GeO$_6$Si$_2$ (No. 5)
functional: r2SCAN meta-GGA
energy of formation: -2.62 eV/atom